First-principles data

In the lab, Ni (Fm-3m) shows a Debye temperature of 456 K (bulk). Ni [Fm-3m] was studied in LDA, where its Debye temperature from elastic constants equals 525.8 K.
Al$_2$GaIn$_3$N$_6$ [P3m1, no. 156] was studied in optB88-vdW (remark: doubtful: it includes the strain energy of another functional's geometry), where its formation energy from the elements equals -0.54 eV atom⁻¹.
Within PBE+D3+U, TmAu [Pm-3m] is found to have a net magnetization of 0.73 μB/atom.
delta-tungsten mononitride was studied in revPBE, where its density of electronic states g(E) within roughly 0.2 eV on either side of the Fermi level equals 0.528 states/eV per atom and its average v$_F$ equals 6.882 10⁵ m/s.
Within GGA-PBE, ordered ZnS$_{0.5}$Se$_{0.5}$ [R$\bar{3}$m, no. 166] is found to have a lowest q = 0 optical phonon frequency ν$_{opt}$ (minus sign if imaginary) of -117.3 cm^-1.
Within LDA, MoTaGeSi$_3$ [P4mm, no. 99] is found to have an atomic volume of 14.0 Å3/atom.
ScBiO2S [I4mm] (on the lattice of ScBiO2Se) was studied in MACE-MPA-0 (machine-learned potential) (remark: without LO-TO splitting), where its highest optical phonon frequency at Γ equals 489 cm^-1.
PtRuGeSi [Pmn2$_1$, no. 31] was studied in r²SCAN, where its formation energy from the elements equals -0.56 eV atom⁻¹.
SiGe [P-6m2] (+2% uniaxial strain along [11-20]) was studied in PET-OMat-S (machine-learned potential), where its atomic volume equals 22.2 Å3/atom.
As measured, ZnGeAs2 (I-42d) has a formation enthalpy of -73.2 kJ/mol. Within GGA-PBE, ZnGeAs2 [R3m] is found to have a formation energy from the elements of -0.11 eV atom⁻¹.
Within revPBE+D3(BJ), AlAu [Pm$\bar{3}$m, no. 221] is found to have a density of electronic states g(E) within roughly 0.2 eV on either side of the Fermi level of 0.336 states/eV per atom, an average v$_F$ of 10.43 10⁵ m/s and a ΔE relative to P21/m of 108.8 meV per atom.
ordered Zr$_{0.5}$Ti$_{0.5}$O$_2$ [I4$_1$/amd, no. 141] (+1.5% biaxial strain parallel to (100), zero out-of-plane strain) was studied in rigid-ion Morse (force field), where its total energy per atom referenced to zero strain equals 6.729 meV per atom and its ⟨σ$_∥$⟩ (tension positive) equals 5.199 GPa.